Within PBE+D3(BJ), a free-standing 2D crystal of ε-InSe (1 ML) is found to have a cleavage energy of 0.3 J/m^2.
Within PET-MAD-S 1.6+D3(BJ) (machine-learned potential), a free-standing 2D crystal of BiSbSeTe$_{2}$ [R3m] (layer count 3) is found to have a cleavage energy of 0.4 J/m^2.